First-principles data

| compound | symmetry | method | E<sub>f</sub> [eV per atom] | expt. |
|---|---|---|---|---|
| Mn4H7 | P21/m | r2SCAN+rVV10 | -0.09 | - |
| Al1 As1 Ga2 Te3 | Cm, no. 8 | hybrid DFT (HSE06) | -0.44 | - |
| Cd1 In1 Sb1 Se1 | R3m, no. 160 | r2SCAN+rVV10 | -0.43 | - |
| Ga3 Ru4 W1 | R-3m, no. 166 | DFT (r2SCAN) | -0.34 | - |
| Mn1 O12 V4 | C2, no. 5 | r2SCAN+U | -2.15 | - |
| Ga1 N1 Ti2 | P6<sub>3</sub>/mmc, no. 194 | DFT (r2SCAN) | -1.33 | - |
| Rh3 Sc2 Zn1 | P-3m1, no. 164 | DFT (r2SCAN) | -0.94 | - |
| Sc5SbSe5 | Cm | DFT (r2SCAN) | -1.77 | - |
| YTa2N4 | Pnma | DFT (r2SCAN) | -1.49 | - |
| Si3 Y4 Zn1 | Pmm2, no. 25 | DFT (r2SCAN) | -0.78 | - |
| zircon-type ZrSiO<sub>4</sub> | - | DFT (r2SCAN) | -3.43 | formation enthalpy -2033.4 kJ/mol (zircon, 298 K) |
| Mg4MnSe5 | I-4 | r2SCAN+rVV10 | -1.33 | - |
| Zr3O | Cmmm | DFT (r2SCAN) | -1.52 | - |
| Al1 In1 O6 Zn3 | R3m, no. 160 | hybrid DFT (HSE06) | -1.92 | - |
| Cu2CdGeTe2Se2 | C2 | r2SCAN+rVV10 | -0.29 | - |
| Cu3 Na1 O2 | Ibam, no. 72 | r2SCAN+U | -0.86 | - |
| SrTb2O4 | Pnma | DFT (r2SCAN) | -3.63 | - |
| Al4 As4 Se1 Zn1 | R3m, no. 160 | DFT (r2SCAN) | -0.67 | - |
| HfSnO4 | P2/c | PBE0 | -2.65 | - |
| Au1 Pd2 Te6 | C2/m, no. 12 | rev-vdW-DF2 | -0.24 | - |
| Ti4CN3 | I4/mmm | r2SCAN-L | -1.67 | - |
| Au3 Ga2 Y1 | C2/m, no. 12 | DFT (r2SCAN) | -0.58 | - |
| Cr2 O7 Rb2 | C2/c, no. 15 | DFT (r2SCAN) | -2.03 | - |
| Mn2 O7 Sm2 | Fd-3m, no. 227 | DFT (r2SCAN) | -2.87 | - |